We ran binary-encounter-Bethe (BEB) theory on Hartree-Fock orbitals with an ωB97M-V threshold on gaseous SeH(SH) (name: hydrido(sulfanyl)selenium) (remark: not checked against measurements) and found that its ionization rate constant Kiz for Maxwellian electrons at Te = 2 eV is 3.8e-16 m³/s, its ionization rate constant Kiz for Maxwellian electrons at Te = 3 eV is 2.8e-15 m³/s, its ionization rate constant Kiz for Maxwellian electrons at Te = 5 eV is 1.6e-14 m³/s and its ionization rate constant Kiz for Maxwellian electrons at Te = 10 eV is 7.2e-14 m³/s.
When gaseous SnCl4(thf) (name: tetrachloro(tetrahydrofuran)tin) is calculated with binary-encounter-Bethe (BEB) theory on Hartree-Fock orbitals with an ωB97M-V threshold (remark: not checked against measurements), the ionization rate constant Kiz for Maxwellian electrons at Te = 2 eV is 3.5e-16 m³/s, the ionization rate constant Kiz for Maxwellian electrons at Te = 3 eV is 3.7e-15 m³/s, the ionization rate constant Kiz for Maxwellian electrons at Te = 5 eV is 2.9e-14 m³/s and the ionization rate constant Kiz for Maxwellian electrons at Te = 10 eV is 1.7e-13 m³/s.
When gaseous HNEtMe (name: ethylmethylamine) is calculated with binary-encounter-Bethe (BEB) theory on Hartree-Fock orbitals with an ωB97M-V threshold (remark: not checked against measurements), the ionization rate constant Kiz for Maxwellian electrons at Te = 2 eV is 2.7e-16 m³/s, the ionization rate constant Kiz for Maxwellian electrons at Te = 3 eV is 2e-15 m³/s, the ionization rate constant Kiz for Maxwellian electrons at Te = 5 eV is 1.3e-14 m³/s and the ionization rate constant Kiz for Maxwellian electrons at Te = 10 eV is 7e-14 m³/s.
We ran binary-encounter-Bethe (BEB) theory on Hartree-Fock orbitals with an ωB97M-V threshold on gaseous AlMe2 (name: dimethylaluminium) (remark: not checked against measurements) and found that its ionization rate constant Kiz for Maxwellian electrons at Te = 2 eV is 9.1e-16 m³/s, its ionization rate constant Kiz for Maxwellian electrons at Te = 3 eV is 4.4e-15 m³/s, its ionization rate constant Kiz for Maxwellian electrons at Te = 5 eV is 2e-14 m³/s and its ionization rate constant Kiz for Maxwellian electrons at Te = 10 eV is 8.3e-14 m³/s.
When gaseous MgCp(NCO) (name: (cyclopentadienyl)(isocyanato)magnesium) is calculated with binary-encounter-Bethe (BEB) theory on Hartree-Fock orbitals with an ωB97M-V threshold (remark: not checked against measurements), the ionization rate constant Kiz for Maxwellian electrons at Te = 2 eV is 5e-16 m³/s, the ionization rate constant Kiz for Maxwellian electrons at Te = 3 eV is 3.7e-15 m³/s, the ionization rate constant Kiz for Maxwellian electrons at Te = 5 eV is 2.2e-14 m³/s and the ionization rate constant Kiz for Maxwellian electrons at Te = 10 eV is 1.1e-13 m³/s.
We ran binary-encounter-Bethe (BEB) theory on Hartree-Fock orbitals with an ωB97M-V threshold on gaseous Cu(nacnac)(PH3) (name: (N,N'-dimethyl-2,4-pentanediiminato)(phosphine)copper) (remark: not checked against measurements; Hartree-Fock's electronic state may differ from DFT's) and found that its ionization rate constant Kiz for Maxwellian electrons at Te = 2 eV is 1.6e-15 m³/s, its ionization rate constant Kiz for Maxwellian electrons at Te = 3 eV is 8e-15 m³/s, its ionization rate constant Kiz for Maxwellian electrons at Te = 5 eV is 4e-14 m³/s and its ionization rate constant Kiz for Maxwellian electrons at Te = 10 eV is 1.9e-13 m³/s.
When gaseous NiH (name: nickel monohydride) is calculated with binary-encounter-Bethe (BEB) theory on Hartree-Fock orbitals with an ωB97M-V threshold (remark: not checked against measurements; Hartree-Fock's electronic state may differ from DFT's), the ionization rate constant Kiz for Maxwellian electrons at Te = 2 eV is 2.7e-16 m³/s, the ionization rate constant Kiz for Maxwellian electrons at Te = 3 eV is 1.7e-15 m³/s, the ionization rate constant Kiz for Maxwellian electrons at Te = 5 eV is 8.2e-15 m³/s and the ionization rate constant Kiz for Maxwellian electrons at Te = 10 eV is 3.4e-14 m³/s.
We ran binary-encounter-Bethe (BEB) theory on Hartree-Fock orbitals with an ωB97M-V threshold on gaseous Ge(OAc)2 (name: bis(acetato)germanium) (remark: not checked against measurements) and found that its ionization rate constant Kiz for Maxwellian electrons at Te = 2 eV is 2.4e-16 m³/s, its ionization rate constant Kiz for Maxwellian electrons at Te = 3 eV is 2.1e-15 m³/s, its ionization rate constant Kiz for Maxwellian electrons at Te = 5 eV is 1.5e-14 m³/s and its ionization rate constant Kiz for Maxwellian electrons at Te = 10 eV is 9.1e-14 m³/s.
We ran binary-encounter-Bethe (BEB) theory on Hartree-Fock orbitals with an ωB97M-V threshold on gaseous NI2 (name: nitrogen diiodide) (remark: not checked against measurements; its ionization threshold is unsure) and found that its ionization rate constant Kiz for Maxwellian electrons at Te = 2 eV is 7.2e-16 m³/s, its ionization rate constant Kiz for Maxwellian electrons at Te = 3 eV is 4.8e-15 m³/s, its ionization rate constant Kiz for Maxwellian electrons at Te = 5 eV is 2.5e-14 m³/s and its ionization rate constant Kiz for Maxwellian electrons at Te = 10 eV is 1.1e-13 m³/s.
When gaseous HfCl2Br (name: bromodichlorohafnium) is calculated with binary-encounter-Bethe (BEB) theory on Hartree-Fock orbitals with an ωB97M-V threshold (remark: not checked against measurements; Hartree-Fock's electronic state may differ from DFT's), the ionization rate constant Kiz for Maxwellian electrons at Te = 2 eV is 4.3e-16 m³/s, the ionization rate constant Kiz for Maxwellian electrons at Te = 3 eV is 3.3e-15 m³/s, the ionization rate constant Kiz for Maxwellian electrons at Te = 5 eV is 2.1e-14 m³/s and the ionization rate constant Kiz for Maxwellian electrons at Te = 10 eV is 1e-13 m³/s.
When gaseous SiH2(iPr) (name: dihydrido(isopropyl)silicon) is calculated with binary-encounter-Bethe (BEB) theory on Hartree-Fock orbitals with an ωB97M-V threshold (remark: not checked against measurements), the ionization rate constant Kiz for Maxwellian electrons at Te = 2 eV is 5e-16 m³/s, the ionization rate constant Kiz for Maxwellian electrons at Te = 3 eV is 3.2e-15 m³/s, the ionization rate constant Kiz for Maxwellian electrons at Te = 5 eV is 1.8e-14 m³/s and the ionization rate constant Kiz for Maxwellian electrons at Te = 10 eV is 9e-14 m³/s.
When gaseous AuCl(PMe3) (name: chloro(trimethylphosphine)gold) is calculated with binary-encounter-Bethe (BEB) theory on Hartree-Fock orbitals with an ωB97M-V threshold (remark: not checked against measurements; Hartree-Fock's electronic state may differ from DFT's), the ionization rate constant Kiz for Maxwellian electrons at Te = 2 eV is 6.9e-16 m³/s, the ionization rate constant Kiz for Maxwellian electrons at Te = 3 eV is 5e-15 m³/s, the ionization rate constant Kiz for Maxwellian electrons at Te = 5 eV is 3e-14 m³/s and the ionization rate constant Kiz for Maxwellian electrons at Te = 10 eV is 1.5e-13 m³/s.